First-principles data

1. [Zr(C$_9$H$_6$NO)(OH)$_3$(H$_2$O)] (solvent: water), distorted octahedral, singlet, ligand bound by 1 phenolic O and 1 ring N; ligand, in any protonation state: 8-hydroxyquinolinate: ωB97M-V/SMD//B3LYP-D4 with no outer waters Wiberg bond index between Zr and the ligand's phenolic O 0.56, Wiberg index of the bond between zirconium and the ligand's endocyclic nitrogen 0.30, smallest WBI between Zr and coordinated OH⁻ 0.82, max Wiberg BO for Zr–hydroxo bonds 0.87, Zr–O(water) Wiberg bond order 0.26